DFT results

- (0 1 0)-oriented ZnBeTe<sub>2</sub> surface (space group #33), 16.5 Å thick: HSE12 (remark: doubtful: it includes the strain energy of another functional's geometry) specific surface energy 0.3 J m-2
- (0 0 1)-oriented TiHf<sub>4</sub>N<sub>4</sub> surface (space group #87), 6.8 Å thick: PET-MAD-S 1.6 (machine-learned potential) specific surface energy 1.8 J m-2
- InGa3Al2P6 (space group C2), (100) surface, 5.9 Å film: r²SCAN specific surface energy 1.0 J m-2
- (1 0 0)-oriented Zn<sub>5</sub>S<sub>4</sub>Te surface (space group #82), 13.0 Å thick: r2SCAN+D3(BJ) specific surface energy 1.1 J m-2
- USb (space group Pm-3m), (110) surface, 7.8 Å film: MACE-MPA-0 (machine-learned potential) specific surface energy 0.8 J m-2
- (1 1 0)-oriented Cu<sub>2</sub>Tl<sub>2</sub>GeTe<sub>4</sub> surface (space group #42), 12.4 Å thick: r²SCAN specific surface energy 0.2 J m-2
- Ir8Co (space group I4/mmm), (110) surface, 11.4 Å film: r2SCAN+rVV10 (remark: doubtful: it includes the strain energy of another functional's geometry) specific surface energy 3.5 J m-2
- (1 1 0)-oriented WO<sub>2</sub> surface (space group #225), 5.2 Å thick: HSE (remark: doubtful: it includes the strain energy of another functional's geometry) specific surface energy 1.2 J m-2